DFT results

We ran HSE06 (CP2K, on a learned potential's structure) on the O→O hop of P across Ge_Si (Ge for Si⁴⁺) in a-SiO2 (model D, site 1, θ(Si–O–Si) = 112°, 124°) and found that its defect formation energy E_form, taking the atom in crystalline silicon as the reference is 1.68 eV and its migration energy is 1.15 eV.
We ran r2SCAN (VASP, relaxed) on tin in place of germanium at site 5, coordinated to 3 Ti and 2 Si, inside the amorphous Ti0.33(Si,Ge)0.67 layer contacting the Si0.5Ge0.5 substrate (sample 3) and found that its segregation energy ΔE_seg vs. bulk is -0.319 eV, its ΦBn shift is -0.0739 eV and its extra volume due to the impurity atom is 2.86 Å³.
We ran HSE06 (VASP, on relaxed structures) on O migration along Si³⁺–BH–Ge (BH substituting for O and Ge for Si³⁺) in model D of the Si(110)/SiO2 interface (crossing 13, Si–O–Si angle 137°) and found that its defect formation energy E_form, taking the atom in crystalline silicon as the reference is -1.92 eV and its ΔE of the hop is 1.05 eV.
We ran r2SCAN (our DFT code, on a learned potential's structure, mesh ang: 32) on the Σ5(210) Rh GB co-doped with S (interstitial position 1) and Si (compact substitutional position) and found that its energy of segregation per defect is -1.17 eV and its interfacial energy of the grain boundary is -0.823 J m-2.